1. amorphous In-Ga-Zn-O (In:Ga:Zn = 2:1:2), Zn atom (bonded to 4 O; 2.43 Å from the defect) at interstitial H (charge -1; as a hydroxyl; nearest metals Zn at 2.4 Å, Zn at 2.4 Å, Zn at 2.6 Å, In at 2.9 Å and In at 3.0 Å): r2SCAN (remark: such values missed their lab check; a learned potential made the glass; it may ionize in a larger cell; metals trap two of the electrons, and in HSE06 such forms are almost never as stable as charge +1; includes a lasting rearrangement of the glass) quadrupole coupling C_Q of ⁶⁷Zn -23.8 MHz, field-gradient asymmetry η 0.81
2. gas-phase dissociation MgCl(SMe) → MgCl + SMe: CCSD(T)//ωB97X-D3(BJ) (remark: not checked against measurements) bond dissociation energy at 0 K 3.20 eV
3. second transition state in the aqueous cleavage of the Si-O bond of SiF3-OB(OH)2 (a cluster model of borosilicate glass) by water (helped by H3PO4), 3 further explicit waters, etchant at 1 mol/L, associative path; at this point: H transfer: B3LYP-D4/C-PCM Si-O distance (bond to the leaving group) 1.653 Å, magnitude of the imaginary frequency 522 cm-1
4. amorphous SiO2 with 4.1 OH per nm², N atom (bonded to 2 C and Al; accepting an H bond from O) of intact adsorbed Al(NMe2)3, coverage 0.69 per nm²: r²SCAN on r²SCAN+rVV10 geometries (remark: one small patch, and a learned potential made the glass; the surface is metastable, as it has a lower form; at best metastable, as a reacted form is lower) Bader charge of N (ground state) -1.44 e, Bader charge of N (with the core hole, counting its charge) -1.28 e, adsorbate's gain of Bader electrons with the core hole (which overstates the charge transfer) 0.15
5. gas-phase dissociative electron attachment e⁻ + Si(NMe2)3(OiPr) → Si(NMe2)2(OiPr) + NMe2⁻: B2GP-PLYP-D3(BJ)//ωB97X-D3(BJ) (remark: not checked against measurements) thermochemical threshold energy at 0 K 3.81 eV
6. AlCl3/H(1 ML, fcc)/Ru(0001), molecular adsorption, coverage 0.99 nm⁻²: RPA@PBEsol//r²SCAN+rVV10 (remark: not checked against measurements; counts from the monomer, though the vapour can be largely dimers) adsorption energy (negative if bound) -0.40 eV
7. amorphous In-Ga-Zn-O (In:Ga:Zn = 1:3:2), In atom (bonded to 5 O; 2.68 Å from the defect) at interstitial H (charge +1; as a hydroxyl; nearest metals Ga at 2.3 Å, Zn at 2.7 Å, In at 2.7 Å, Ga at 2.9 Å and In at 2.9 Å): LAK on r²SCAN geometries (remark: such values missed their lab check, which had only other elements; a learned potential made the glass) quadrupole coupling C_Q of ¹¹⁵In 295 MHz
8. ferroelectric Pca2_1 Hf0.5Zr0.5O2(111) film sandwiched between Ru(0001) electrodes under short-circuit conditions, 6 cation planes thick, ordered alloy, hcp Ru strained to fit the film, abrupt single-domain model, polarization counted from cubic fluorite, with 1/2 O removed for each outermost cation at its top interface, at the bottom electrode: r²SCAN+rVV10 (remark: this method missed its lab check; includes any change in the interface's bonding) change in the electron barrier on polarization switching (pointing away from the electrode minus toward it) -0.27 eV, change in the electron barrier on polarization switching (pointing away from the electrode minus toward it, scaled to a thick film) -0.26 eV, effective screening length -0.035 Å
9. stack of SiO2 on Si(111) (model 2), IF1: r2SCAN (remark: one small model of the interface; the same calculation in HSE06 missed its lab check) valence band offset (VBM of Si less that of amorphous SiO2) 3.22 eV, conduction band offset (CBM of amorphous SiO2 less that of Si) 2.38 eV
10. tantalum (Ta) [Im-3m, no. 229], Cl_i center, at 1 bar Cl2, assuming no compound formation: PBEsol on rescaled r²SCAN geometries (remark: not checked against measurements) log10 of the solubility in Cl atoms per host atom (100 °C) -26.6, log10 of the solubility in Cl atoms per host atom (400 °C) -16.7, log10 of the solubility in Cl atoms per host atom (800 °C) -12.1
11. the gas-phase dissociation GaOBr⁺ → GaO + Br⁺: ωB97M-V//ωB97X-D3(BJ) (remark: not checked against measurements) dissociation energy at 0 K 4.90 eV
12. CH2NH(a) → CHNH(a) + H(a) on the Ir(111) facet: harmonic transition-state theory on optB88-vdW//rev-vdW-DF2 (remark: the same calculation in rev-vdW-DF2 missed its lab check on barriers; the saddle has no imaginary mode on a rigid slab) log10 of the forward rate constant in s⁻¹ (200 °C) 6.5, log10 of the forward rate constant in s⁻¹ (300 °C) 7.7, log10 of the forward rate constant in s⁻¹ (400 °C) 8.6, log10 of the backward rate constant in s⁻¹ (300 °C, per site at unit coverages) 4.3, log10 of the reaction probability per collision from the gas (300 °C) 0.0
13. Mo(CH3)Cl adsorbed on Mo(110): r²SCAN+rVV10//rev-vdW-DF2 (remark: the same calculation in rev-vdW-DF2 missed its lab check) formation energy (against Mo(s), CH4(g), HCl(g) and H2(g)) -1.17 eV
14. Ga2O3 (amorphous), Ga atom (bonded to 5 O; 3.68 Å from the defect) at an O vacancy (charge 0; the missing O was bonded to 3 Ga; nearest metals Ga at 1.5 Å, Ga at 1.6 Å, Ga at 2.5 Å, Ga at 3.3 Å and Ga at 3.3 Å): r2SCAN (remark: not checked against measurements; a learned potential made the glass; with the core hole its sign may differ) initial-state Ga 1s binding-energy shift (relative to its element's mean in the defect-free film) 0.21 eV, initial-state Ga 1s binding-energy shift (relative to the same atom without the defect) 0.07 eV
15. wurtzite AlN doped with 12.5% B on the cation sites, cell and ions relaxed to zero stress, one Al42B6N48 SQS cell, single ferroelectric domain: LDA (remark: not checked against measurements) piezoelectric constant e33 1.50 C/m², piezoelectric constant e31 -0.60 C/m², piezoelectric constant e15 -0.27 C/m², piezoelectric constant e31,f of a clamped film -1.05 C/m²
16. Al21Pd8 [I41/a, no. 88]: rev-vdW-DF2 volume 15.8 Å³/atom
17. gas-phase dissociative electron attachment e⁻ + GeCl3(OtBu) → GeCl2(OtBu) + Cl⁻: r²SCAN-D4//ωB97X-D3(BJ) (remark: not checked against measurements) thermochemical threshold energy at 0 K 0.18 eV
18. amorphous In-Ga oxide (In:Ga = 1:1), O atom (neighbours Ga at 1.91 Å (which has 5 O), In at 2.09 Å (4 O), In at 2.13 Å (5 O); 3.06 Å from the defect) at an O vacancy (charge 0; the missing O was bonded to 2 In and 1 Ga; nearest metals In at 1.8 Å, In at 2.3 Å, Ga at 3.0 Å, Ga at 3.1 Å and Ga at 3.3 Å): r2SCAN (remark: such values missed their lab check; a learned potential made the glass; the sign means little, as η is near 1) quadrupole coupling C_Q of ¹⁷O 3.86 MHz, field-gradient asymmetry η 0.93
19. baddeleyite (zirconia), Ru_Zr center, N↑ − N↓ equivalent to 0 μB at q = -2 and 1 μB at q = -3: r2SCAN (remark: a lower electronic state was found; one charge is never the lowest (negative U); one vibration describes it poorly; one charge would lose its carrier to a band; the host also self-traps holes; from an extrapolated curve; such barriers missed their lab check, and real ones can be far lower) Marcus capture barrier (hole capture at charge -3) 0.51 eV
20. gas-phase dissociative electron attachment e⁻ + GaMe2(vinyl) → GaMe(vinyl)⁻ + CH3: ωB97M-V//ωB97X-D3(BJ) (remark: not checked against measurements) thermochemical threshold energy at 0 K 2.12 eV
21. lithium tantalate (LiTaO3) [R3c, no. 161], structure type LiNbO3, uniaxial strain ⊥ (10-10), laterally clamped: r2SCAN lowest phonon frequency (over a small supercell's wavevectors without the translations, negative if imaginary, at 7.5% tensile strain) 2.24 THz
22. the second intermediate in the aqueous cleavage of the Si-N bond of Si(OH)2F-NHSiH3 (a cluster model of silicon nitride) by H3PO4, 3 further explicit waters, etchant at 1 mol/L, associative path; at this point: adduct: B3LYP-D4/C-PCM Si-N distance (bond to the leaving group) 1.953 Å
23. reaction Rh(acac)3* → Rh(acac)2* + acac* on Rh(111) precovered with 2.5 CH3 per nm², 1.57 nm² cell, acac: acetylacetonate: harmonic transition-state theory on r²SCAN+rVV10//rev-vdW-DF2 (remark: the same calculation in rev-vdW-DF2 missed its lab check on clean surfaces' barriers; the layer rearranges into a higher form than its reference, and a lower one may exist; the search may have missed a lower arrangement of the layer; DFT didn't follow the whole path; the saddle is mainly another motion than the bond's breaking; the slab's lower magnetic state isn't used; may be too fast, as any rise to the separated fragments isn't counted) log10 of the forward rate constant in s⁻¹ (200 °C) 1.8, log10 of the forward rate constant in s⁻¹ (300 °C) 4.0, log10 of the forward rate constant in s⁻¹ (400 °C) 5.5
24. hydroxylated monoclinic HfO2(-111), with 2.3 terminal OH and 2.3 bridging OH per nm², Hf atom (bonded to 4 O, and to 2 O of the surface) of intact adsorbed Hf(OMe)4, coverage 0.76 per nm²: r²SCAN on r²SCAN+rVV10 geometries (remark: a bond of the surface opens) Bader charge of Hf (ground state) 2.64 e, Bader charge of Hf (with the core hole, counting its charge) 2.78 e, adsorbate's gain of Bader electrons with the core hole (which overstates the charge transfer) 0.34
25. clean (111) facet of Pt, reaction Ru(tmm)(CO)3 → C7H5O3Ru* + H* (by C-H scission; Ru(tmm)(CO)3 = tricarbonyl(trimethylenemethane)ruthenium) at a full inhibitor layer of acetylacetone (enol) (bound by Hacac → C5H7O2* + ½ H2; 2.4 per nm²), A = 1.67 nm², P = 10 Pa: transition-state theory on optB88-vdW//r²SCAN+rVV10 (remark: not checked against measurements; with estimated vibrations) log10 of the rate constant of the reaction from the adsorbed state in s⁻¹ (250 °C) -15.8
26. hydrogen substituting for oxygen (H_O) in a-InGaZnO4 at a low density of 5.24 g/cm³: DD-PBE0 (remark: a learned potential made the glass; not checked against measurements) standard deviation over sites of the reaction energy per H of filling the vacancy from H2 gas (charge 0 when empty and +1 when filled, Fermi level at the conduction band minimum) 0.41 eV, standard deviation over sites of the reaction energy per H of filling the vacancy from H2 gas (charge +2 when empty and +1 when filled, Fermi level at the conduction band minimum) 0.49 eV
27. near-interface V_O, monoclinic HfO2(001) on amorphous SiO2, 0.2 Å into the monoclinic HfO2 from interface 1, total charge 0, reaction: the O vacancy + H2 → 2 H on its cations: r²SCAN+rVV10 (remark: one path at one site in one model; not checked against measurements) forward barrier 0.73 eV, reverse barrier 1.63 eV, reaction energy (final less initial state) -0.90 eV
28. TaN(100) (cubic, clean, distorted), surface Ta atom (bonded to H and 5 N; 0.5 Å below the adsorbate-free surface's top heavy atom) beside reacted HCl (split into Cl (on Ta) and H (on Ta)), surface coverage 0.65 nm⁻²: r²SCAN ΔSCF on r²SCAN+rVV10 geometries (remark: its lab check passed, but had no case like this; the thin slab distorts; the surface is metastable, as it has a lower form; the slab is probably too thin, so it may be 0.4 eV off; other products may be lower) core-level Ta 4f7/2 binding-energy shift (relative to the substrate's own line) -0.26 eV, initial-state part of the Ta 4f7/2 shift (relative to the substrate's own line) -0.41 eV, final-state (screening) part of the Ta 4f7/2 shift (relative to the substrate's own line) 0.15 eV
29. amorphous Ga-Zn oxide (Ga:Zn = 1:2), Zn atom (neighbours O at 1.90, 1.95, 2.11 and 2.36 Å; H at 1.62 Å; nearest metal Zn at 2.83 Å; 1.62 Å from the defect) at interstitial H (charge 0; as H on metal; nearest metals Zn at 1.6 Å, Zn at 1.7 Å, Ga at 2.6 Å, Zn at 2.7 Å and Zn at 2.9 Å): LAK on r²SCAN geometries (remark: a learned potential made the glass; the structure isn't a minimum in HSE06; this form is never the stable one in HSE06) net s spin on the atom (in its PAW sphere) 0.007 electrons, net p spin on the atom (in its PAW sphere) 0.009 electrons, net d spin on the atom (in its PAW sphere) 0.052 electrons
30. one Cu atom on free-standing monolayer 1H-WSe2 with one W vacancy, where it lands from above, in a periodic sheet of 80 atoms: r²SCAN+rVV10 highest filled level relative to the vacuum (on the atom's side) -5.01 eV, lowest empty level relative to the vacuum (on the atom's side) -4.66 eV
31. gaseous AsH2(CF3)⁺, doublet, cation of: (trifluoromethyl)arsine: ωB97X-D3(BJ) Hirshfeld charge on the As atom 0.59 e, Hirshfeld charge on each H atom 0.11 e, Hirshfeld charge on the trifluoromethyl ligand 0.20 e, Hirshfeld spin population on the As atom 0.81, Hirshfeld spin population on each H atom 0.04, Hirshfeld spin population on the trifluoromethyl ligand 0.11
32. amorphous In-Ga-Zn-O (In:Ga:Zn = 3:1:2), O atom (bonded to 1 In and 2 Ga; 2.73 Å from the defect) at interstitial H (charge -1; as H on metal; nearest metals In at 1.7 Å, Ga at 1.9 Å, Zn at 2.9 Å, Ga at 3.0 Å and Ga at 3.2 Å): LAK on r²SCAN geometries (remark: such values missed their lab check; a learned potential made the glass; usually not the lowest form at this charge) quadrupole coupling C_Q of ¹⁷O 5.94 MHz